DFT results

optB86b-vdW gives Cd_Te in paratellurite (tellurium dioxide) (1 out of 16) (remark: doubtful: it includes the strain energy of another functional's geometry) a substitutional energy of 2.15 eV.
PBEsol predicts that Ge_Se in Ga2Se2Te (I41md, #109) (1 out of 16) has a substitutional energy of 2.15 eV.
r2SCAN gives Cl_S (next to 5 Pb and 1 Sr) in Pb3SrS4 (Cmmm, #65) (1 out of 16) (remark: doubtful) a substitutional energy of 0.04 eV.
PBEsol gives Zn substituting for Sn in IrSn (P-3m1) (1 in 18) (remark: doubtful) a substitutional energy of 1.41 eV.
BEEF-vdW gives Ca_Ba in Al4GaAg3Ba2 (C222, #21) (1 out of 6) (remark: doubtful: it includes the strain energy of another functional's geometry) a substitutional energy of 0.13 eV.
MS0 predicts that Au_Ru (site 5 of 5) in IrRu (Cm, #8) (1 out of 15) (remark: doubtful: it includes the strain energy of another functional's geometry) has a substitutional energy of 1.54 eV.
r2SCAN predicts that Si_Al in AlZn2Au2 (P2/c, #13) (1 out of 6) has a substitutional energy of 1.12 eV.
r2SCAN gives Ga_Co (site 1 of 2) in Al4CuCo2Ru (P4/mmm, #123) (1 out of 8) a substitutional energy of 1.56 eV.
r2SCAN gives Ge_C in LuB2C (Pbam, #55) (1 out of 8) a substitutional energy of 3.89 eV.
r2SCAN-L predicts that Fe_Pt in L12 AgPt3 (1 out of 24) (remark: doubtful: it includes the strain energy of another functional's geometry) has a substitutional energy of -0.08 eV.
rVV10 predicts that Zr_W (site 2 of 3) in CrMoW3N5 (P3m1, #156) (1 out of 12) (remark: doubtful: it includes the strain energy of another functional's geometry) has a substitutional energy of -3.63 eV.
PET-OMAD-S (machine-learned potential) predicts that Pb substituting for Sn (4-fold site) in SrMg2Sn2 (Cmme) (1 in 12) has a substitutional energy of 0.24 eV.
PBEsol gives In substituting for Si (next to 8 Nb and 2 Si) in TaNb4Si3 (C2/c) (1 in 12) a substitutional energy of 2.93 eV.
PBEsol gives Cr_Te (3-fold site) in beta-arsenic tritelluride (R-3m, #166) (1 out of 21) (remark: doubtful: it includes the strain energy of another functional's geometry) a substitutional energy of 1.65 eV.
r2SCAN gives Sb_Se (site 1 of 3) in PdGeSe3 (C2/m, #12) (1 out of 18) (remark: doubtful: it includes the strain energy of another functional's geometry) a substitutional energy of 1.28 eV.
PET-OMat-S (machine-learned potential) gives Zn_Ag in AgCoRu6 (P4/mmm, #123) (1 out of 4) a substitutional energy of -1.35 eV.